DFT results

| compound | space group | case | functional | remark | result |
|---|---|---|---|---|---|
| B2PAs | Cm | neutral As_P center, in-plane biaxial strain of +1.2%, (10-10) orientation (pseudocubic {211}), 36-atom simulation cell | GW (G0W0 from PBEsol) | - | calculated maximum bandgap in the neighbourhood of the Fermi energy 1.439 eV; calculated HOMO-LUMO gap 1.439 eV |
| VSnS4 | Imma | (110) surface, 4.9 Å film | HSEsol | doubtful | conduction band minimum below the vacuum level 5.5 eV |
| (100) Pt5Cu surface | C2/m | 5.8 Å thick film | MEAM (force field) | - | surface energy γ 2.2 J m-2 |
| MgV2O4 | P3m1 | Ti_V center (site 6 of 6), 1 out of 12 | r2SCAN | - | lattice parameter a 5.942 Å; c 14.58 Å; average distance from the dopant site to its 4 nearest neighbors 1.854 Å; volumetric strain based on volume per atom 0.456 % |
| (101) Tl2MnCl2Br4 surface | I4/mmm | 5.7 Å thick film | HSE06 | - | surface energy γ 0.0 J m-2 |
| Ag3CuAl3 | I4mm | - | r2SCAN | - | N(E) within ~0.2 eV of E_F 0.247 states/eV per atom |
| In3SbSe2 | I4/mmm | neutral v_Sb center, calculated in a cell of 30 atoms | r2SCAN+SOC | - | N(E) within ~0.4 eV of E_F 0.270 states/eV per atom |
| Sc3Ru2Pt | - | thin (101)-oriented layer, thickness ≈ 12 Å, indexed as {310} in the underlying cubic cell, Fe substituted for the outermost Ru | HSE06 | - | N(E) within ~0.2 eV of E_F 0.345 states/eV per atom; spin polarization near the Fermi level 4.65 %; largest atomic spin magnetic moment 3.303 μ_B |
| SrMg4Zn | Pmma | neutral v_Zn center, calculated in a cell of 48 atoms | PBEsol | - | N(E) within ~0.4 eV of E_F 0.498 states/eV per atom |
| IrO3 | R-3c | (11-20) surface, 7.2 Å film | HSE06 | - | calculated E_gap 0.0 eV |
| Y3Al2 | P4/mbm | neutral H_i center, calculated in a cell of 30 atoms | r2SCAN | - | displacement d_max of the most displaced host atom 0.114 Å |
| Mg8Ag2In | Imm2 | Sn_In center, 1 out of 4 | r2SCAN | - | lattice parameter a 4.731 Å; unit cell dimension b 14.12 Å; c 6.952 Å; average distance from the dopant site to its 9 nearest neighbors 3.006 Å; volumetric strain based on volume per atom 0.120 % |
| Ti2Al3 | - | (100) film, about 8 Å thick ({110} on the underlying cubic axes), with Ge for the outermost Al | HISS | - | N(E) within ~0.2 eV of E_F 0.436 states/eV per atom |
| BaSrGeO4 | P21/m | neutral Ba interstitial, 28-atom cell, from the pure elements | SevenNet-l3i5 (machine-learned potential) | - | defect formation energy 1.0 eV |
| TlBr2I | P63/mmc | S_I center, 1 out of 8 | HSE12s | doubtful: differences from other cells or methods may come from unequal k-meshes, smearings or other settings | calculated maximum bandgap in the neighbourhood of the Fermi energy 1.719 eV; calculated HOMO-LUMO gap 1.719 eV |
| (110) IrRhIn2 surface | Fm-3m | 6.8 Å thick film | r2SCAN | - | surface energy γ 1.3 J m-2 |
| (11-20) YCuS2 surface | P3m1 | 3.9 Å thick film | HSE06 | - | calculated minimum direct band gap 3.153 eV |
| Sr2YS3 | P-3m1 | neutral Xe interstitial, 24-atom cell | HSE06 | - | N(E) within ~0.4 eV of E_F 0.209 states/eV per atom |
| Ni9Ga3B2C | P-3m1 | - | r2SCAN+rVV10 | doubtful: it includes the strain energy of another functional's geometry | ΔE_mix vs. Pm-3m Ni3GaC and Pm-3m Ni3GaB 0.485 meV/atom |
| LaMo2Si2C | P4/mmm | - | LAK | - | N(E) within ~0.4 eV of E_F 0.428 states/eV per atom |
| CsBiN | C2/m | P_N center, 1 out of 8 | r2SCAN | - | substitution energy 0.5 eV |
| W6Se3S | Amm2 | - | HSE06 | - | calculated E_gap 0.0 eV |
| Ti3InN2 | P63/mmc | neutral v_N center, calculated in a cell of 48 atoms | r2SCAN+SOC | - | N(E) within ~0.4 eV of E_F 0.513 states/eV per atom |
| In5Al2N2P5 | Imm2 | neutral P_N center (next to 2 Al and 2 In), calculated in a cell of 28 atoms | HSE06 | - | calculated maximum bandgap in the neighbourhood of the Fermi energy 0.886 eV; calculated HOMO-LUMO gap 0.886 eV |